bare Ru(0001) versus α-cristobalite SiO2(101) with 4.9 Cl per nm², initial uptake of RuO4 with no inhibitor, precursor at 10 Pa
functional: transition-state theory on r2SCAN+rVV10 (no better than guessing on published processes)
remark: this method missed its lab check on sticking probabilities; first steps on ideal surfaces, not a film's selectivity; the limits are for a further step that takes 1 s or no time; this approach missed its lab check on selectivity; uptake on Ru(0001) may be too high
lower limit of log10 of the uptake rate on Ru(0001) over that on chlorinated cristobalite (150 °C): 16.1
lower limit of log10 of the uptake rate on Ru(0001) over that on chlorinated cristobalite (250 °C): 13.8
lower limit of log10 of the uptake rate on Ru(0001) over that on chlorinated cristobalite (350 °C): 12.2
upper limit of log10 of the uptake rate on Ru(0001) over that on chlorinated cristobalite (150 °C): 20.1
upper limit of log10 of the uptake rate on Ru(0001) over that on chlorinated cristobalite (250 °C): 19.4
upper limit of log10 of the uptake rate on Ru(0001) over that on chlorinated cristobalite (350 °C): 18.8